Simulation summary

Task: estimate the PET-OMat-S (machine-learned potential) result for Na substituting for Ca in CaFe2Ni3 (space group P6/mmm) (1 in 6).
Answer: ΔE_sub 1.59 eV

Q: What does PET-OMAD-S (machine-learned potential) give for monoclinic Au2GaTe3 (space group Cc, no. 9)?
A: The formation energy per atom is -0.07 eV per atom.

Task: estimate the HSE06 result for a neutral O vacancy (next to 1 Nb and 1 Ti) in K3TiNb2O9 (space group P-3m1) (30-atom cell, from the pure elements) (remark: doubtful: it includes the strain energy of another functional's geometry).
Answer: formation energy -2.25 eV

Task: estimate the HSE06 result for Ni2Ge (space group P63/mmc).
Answer: mean density of states in a window of roughly ±0.4 eV centred on EF 0.397 states/eV per atom

Q: What does PBEsol give for a (0001) film of Ti4Al3 (about 11 Å thick, with Ga for the outermost Al)?
A: The magnetization M is 0.06 μB/atom.

Q: What does r2SCAN give for substitutional Mg on the Ti site (Mg_Ti) (11-fold site) in hexagonal Ti2Sn (space group P63/mmc, no. 194) (1 out of 24)?
A: The ΔE_sub is 1.03 eV.

Task: estimate the r2SCAN result for a neutral vacant Y site (Va_Y) in monoclinic CaY2Cu2Al7 (space group C2/m, no. 12) (36-atom supercell).
Answer: mean density of states in a window of roughly ±0.4 eV centred on EF 0.369 states/eV per atom

Q: What does PBEsol give for Pb substituting for In in Y6PtIn2 (space group P-62m) (1 in 6)?
A: The ΔE_sub is -0.34 eV.

Q: What does r2SCAN give for substitutional Zn on the Cr site (Zn_Cr) in monoclinic Cr2Si2O7 (space group C2/m, no. 12) (1 out of 6) (remark: not the ground state)?
A: The total magnetic moment per cell is 14 μ_B and the maximum spin magnetic moment on a single atom is 2.534 μ_B.

Task: estimate the r2SCAN result for tetragonal Al2CS (space group P-4m2, no. 115).
Answer: a-axis lattice constant 3.440 Å and cell parameter along the c axis 5.124 Å

Task: estimate the PBEsol result for a (100)-oriented tetragonal LaCoAs2 surface (space group P4/nmm, no. 129) (slab thickness = 11.7 Å).
Answer: nearest-neighbor distance averaged over all atoms 2.519 Å, slab thickness between the outermost nuclei 9.990 Å and shortest interatomic distance 2.220 Å

Q: What does PBEsol give for substitutional Cu on the Cd site (Cu_Cd) (4-fold site) in orthorhombic Cd2OS (space group Pnma, no. 62) (1 out of 16)?
A: The computed HOMO-LUMO energy gap ΔEHL is 0.000 eV.